{"formula": "Ge", "case": "Ge_i, at the experimental lattice parameters, charge state 0", "xc": "r2SCAN", "q_Bader(Ge) averaged over 2 atoms 6.4 Å from the defect center [e]": -0.01}